DFT results

| crystal | case | theory | magnetic moment within the SiCl's atomic spheres (at 9.46 fs) [μB] | magnetic moment within the SiCl's atomic spheres (at 19.58 fs) [μB] | magnetic moment within the SiCl's atomic spheres (at 32.64 fs) [μB] | magnetic moment within the SiCl's atomic spheres (at 47.73 fs) [μB] | magnetic moment within the SiCl's atomic spheres (at 65.33 fs) [μB] | magnetic moment within the SiCl's atomic spheres (at 85.13 fs) [μB] |
|---|---|---|---|---|---|---|---|---|
| pristine Si(100) in the p(2×2) buckled-dimer reconstruction after an uptake of 3.4 HCl nm⁻² | recoil ejection of SiCl from the surface, SiCl with 3 Si-Si bonds to the surface given 10.13 eV of translational energy straight out along the normal, its Si starting 1.95 Å under the highest atom, single run in a 1.18 nm² cell at 0 K | r2SCAN molecular dynamics | 0.00 | 0.00 | 0.00 | 0.00 | 0.00 | 0.00 |